Calculated properties

HSE12 gives Ca5MgTe5S in Cm (+0.75% biaxial strain in the (100) plane) a calculated E<sub>g</sub> (direct) of 3.119 eV.